{"compound": "VMoS4", "space_group": "P-6m2", "system": "neutral H at an interstitial site, 24-atom supercell", "method": "DFT (LDA)", "DOS near EF (about ±0.4 eV) [states/eV per atom]": 0.278}
{"compound": "W2S3Te", "space_group": "P3m1", "system": "neutral S vacancy (site 3 of 3), 24-atom cell, from the pure elements", "method": "DFT-PBE", "remark": "doubtful: it includes the strain energy of another functional's geometry", "formation energy E_f [eV]": 3.36}
{"compound": "TaHfSi", "space_group": "Fmmm", "system": "(110) surface, 8.9 Å thick film", "method": "DFT (LDA)", "remark": "doubtful: it includes the strain energy of another functional's geometry", "surface energy per unit area [J m⁻²]": 2.68}
{"compound": "GaAlPAs", "space_group": "Pm", "method": "PET-OMAD-S (machine-learned potential)", "compression modulus [GPa]": 73}